DFT results

Calculations on dissociative electron attachment to gas-phase IrH(PF3)4 yielding H⁻ and Ir(PF3)4 with B2GP-PLYP-D3(BJ)//ωB97X-D3(BJ) (remark: not checked against measurements) yield a thermochemical threshold Eth(0 K) of 3.01 eV.
With ωB97M-V/SMD//B3LYP-D4, we obtain for the aqueous cleavage of the B-O bond of B(OH)2-OSi(OH)3 (a cluster model of borosilicate glass) by HF with H3PO4 (3 further explicit waters, etchant at 1 mol/L, its parts already together, associative path) (remark: this method missed its lab check) a ΔG‡(25 °C, largest rise from reactants or any earlier minimum) of 50.3 kJ mol⁻¹ and a lg(k/s⁻¹) per bond from Eyring theory at 25 °C and c(preassociated etchant) = 1 mol/L of 4.0.
With r²SCAN+rVV10, we obtain for the etch step (*Si)(*SiH)2Si(OH) + H2O(g) → (*Si)(*SiH)Si(OH)2 + *SiH2 (H2O breaking the Si-Si chain bond) on H-terminated Si(110) (one H per surface Si atom) (1.25 nm² cell) (remark: this method missed its lab check on barriers) an E_act (adsorbed reactants → TS) of 2.14 eV, a ΔETS vs. isolated reactants of 1.76 eV and an activation energy of the reverse reaction of 1.54 eV.
With HISS, we obtain for a C dangling bond (backed by three Si, a C adatom over a second-layer C) with N in place of the C near the interface of SiO2 on the polar faces of 4H-SiC (0.4 Å into the amorphous SiO2 from interface 1, the Si face, (0001), of 4H-SiC against SiO2) (remark: one site in one model; one charge is only metastable; includes a wider rearrangement of the stack; the same calculation in HSE06 missed its lab check) a -1/-2 CTL referenced to the 4H-SiC VBM of 3.73 eV.
With harmonic transition-state theory on rev-vdW-DF2, we obtain for the reaction Rh(cyclo[CH2CHCHCHCHCH])(EtCp)* → Rh(EtCp)* + cyclo[CH2CHCHCHCHCH]* on Rh(211) (remark: this method missed its lab check on barriers; a bond is so stretched that an adsorbate may be little more than its pieces) a decadic logarithm of the forward rate coefficient in s⁻¹ at 200 °C of 9.8, a decadic logarithm of the forward rate coefficient in s⁻¹ at 300 °C of 10.3 and a decadic logarithm of the forward rate coefficient in s⁻¹ at 400 °C of 10.7.
Calculations on the aqueous cleavage of the Si-N bond of Si(OH)2-NH in the ring Si(OH)2NH(SiH2NH)3 (a cluster model of silicon nitride) by HF with H3O⁺ (3 further explicit waters, etchant at 1 mol/L, its parts already together, associative path) with ωB97M-V/SMD//B3LYP-D4 (remark: this method missed its lab check) yield a Gibbs free energy of association of the separated reactants into the reactant complex at 25 °C of 8.7 kJ mol⁻¹, a Gibbs free energy difference ΔG at 25 °C of transition state 1 (Si-F formation accompanied by H transfer) with respect to the sum of the isolated reactants of 27.5 kJ mol⁻¹, a relative Gibbs energy of the intermediate adduct (25 °C, separated reactants taken as zero) of -14.9 kJ mol⁻¹, a ΔG of TS2 vs. separated reactants (Si–N cleavage, 25 °C) of -8.3 kJ mol⁻¹ and a Gibbs free energy of the product complex relative to the separated reactants at 25 °C of -74.4 kJ mol⁻¹.
Calculations on the gas-phase reaction W(CO)5(PF3) → W(CO)4(PF3) + CO with CCSD(T)//PBE0-D3(BJ) yield a bond dissociation enthalpy at 298 K of 186.5 kJ mol⁻¹.
With hybrid DFT (HSE06), we obtain for sodium substituting for gallium (Na_Ga) in alpha-GaN (charge +1, spin 3/2, about C3v symmetry, nucleus: N with 3 Ga at 1.94 to 1.96 Å and 1 Na at 2.23 Å, with the most spin, mean of 3 alike) a PAW-sphere p spin population of the atom of 0.495 electrons.
Calculations on Hf0.5Zr0.5O2:Ca (9.38 cat%) in the monoclinic P21/c phase with compensating V_O on 4.69% of sites (stress-free, one quasi-random Zr15Hf14Ca3O61 cell) with hybrid DFT (HSE06) (remark: not checked against measurements) yield a short lattice constant of the pseudocubic cell of 5.174 angstrom, an intermediate pseudocubic lattice parameter of 5.184 angstrom and a longest edge of the pseudocubic cell of 5.325 angstrom.
Calculations on the reaction Ru(acac)2(CO)2(g) + 2 H2(g) → Ru(s) + 9/2 C2H4(g) + 3 CO2(g) (acac: acetylacetonate) with r²SCAN+rVV10//rev-vdW-DF2 (remark: this method missed its lab check, putting depositions too far uphill) yield a reaction energy from total electronic energies of 2.55 eV, a Gibbs free energy of reaction at 200 °C and 1 bar partial pressure of each gas of -0.93 eV, a Gibbs free energy of reaction at 300 °C and 1 bar partial pressure of each gas of -1.65 eV and a Gibbs free energy of reaction at 400 °C and 1 bar partial pressure of each gas of -2.35 eV.
With r²SCAN with HSE06 band edges, we obtain for lanthanum substituting for barium (La_Ba) in tetragonal BaTiO3 (space group P4mm, #99) (remark: the perfect host is probably unstable at 0 K; a further charge may be stable; this method missed its lab check) a maximum stable charge state of 1 e and a lowest stable charge state q of 0.00 e.
Calculations on gaseous Ru(CO)2(PMe3) (name: dicarbonyl(trimethylphosphine)ruthenium) with r²SCAN-D4//ωB97X-D3(BJ) (remark: not checked against measurements) yield a vertical ionization energy of 6.47 eV, an adiabatic ionisation energy of 6.35 eV, an EA_v of 0.85 eV, an EA_ad of 1.27 eV and a first VDE of the corresponding monoanion of 1.40 eV.
With r²SCAN molecular dynamics, we obtain for the recoil ejection of Cu from the surface of uncovered Cu(110) substrate (kick 25° from the outward normal at a random open azimuth to the Cu atom, which has 7 Cu-Cu bonds to the surface and is outermost, 0.72 nm² cell at 0 K, one trajectory after a recoil of 6.516 eV) a normal translational energy En of Cu at time 130.84 fs of 0.73 eV and a normal translational energy En of Cu at time 167.59 fs of 0.44 eV.
With transition-state theory on rev-vdW-DF2//r²SCAN+rVV10, we obtain for tetrakis(tert-butoxo)hafnium adsorbed on a full inhibitor layer of acetylacetone (enol) (bound by Hacac + OH* → C5H7O2* + H2O; 3.3 per nm²) on amorphous HfO2 surface with an OH density of 6.7 nm⁻² (1.19 nm² cell) (remark: not checked against measurements; crowded by its periodic images; one patch of a glass that a learned potential made; with estimated vibrations) a base-10 logarithm of the rate constant for desorption of the intact molecule in s⁻¹ at 150 °C of 11.5.
With r²SCAN + Kubo-Greenwood on PBEsol geometries, we obtain for randomly distributed substitutional C on Si sites in Co1 Si1 (space group P213, #198) (12.0 per 100 lattice sites, or 24% of the Si sites, atoms at rest, averaged over directions) (remark: not checked against measurements; unreliable and perhaps mostly an artifact, as the method gives even the perfect crystal a sizable resistivity; the host has few or slow carriers, so it may be off severalfold; many defects may have changed form on relaxing; not fully relaxed) a ρ_res of 441 μΩ·cm and a residual electrical resistivity normalized by defect concentration of 37 μΩ cm per % of sites.
With scalar-relativistic MP2, we obtain for an isolated pair of neutral Ca and Tc atoms (lowest electronic state found, head-on collision, by centre-of-mass energy) (remark: not checked against measurements; far from CCSD(T), as second order isn't enough) a minimum approach distance at an energy of 10 eV of 1.490 angstrom.